Within rev-vdW-DF2, CH adsorbed on Al-terminated Ni2Al3(10-11) is found to have a minimum bond length from adsorbed-species carbon to surface aluminum of 2.04 Å and an adsorbate C–H bond length of 1.10 Å.